Computed values

With r²SCAN on HSE06 geometries, we obtain for nickel replacing silicon in 3C-SiC (F4̄3m) (3C polytype, charge 0, spin 1, about Cs symmetry, nucleus: Si with 4 C at 1.88 to 1.90 Å, 3.1 Å from the atom with the most spin, mean of 2 alike) (remark: the isotropic part lacks core polarization) a ²⁹Si a_iso of -6.46 MHz and a silicon-29 dipolar hyperfine coupling constant (A∥ − A_iso)/2 of -0.63 MHz.
Calculations on chromium replacing silicon in zinc-blende SiGe (an ordered alloy, charge -1, spin 3/2, about C3v symmetry, nucleus: Si with 4 Ge at 2.37 to 2.40 Å, 4.07 Å from the atom with the most spin, mean of 3 alike) with DFT-HSE06 (remark: may be spin-contaminated; the isotropic part lacks core polarization) yield a ²⁹Si a_iso of -12.3 MHz and a silicon-29 dipolar hyperfine coupling constant (A∥ − A_iso)/2 of -0.80 MHz.